Computed values

Q: What does PBEsol give for the band of the umbrella of CH3 bonded to Si (9 modes per cell) on OSiMe3/OH-terminated a-SiO2 (2.1 and 2.1 groups/nm², respectively) (slab model with a cell area of 1.5 nm²) (remark: not checked against measurements; one small patch, and a learned potential made the glass)?
A: The infrared intensity per cell for polarization perpendicular to the surface is 62 km/mol.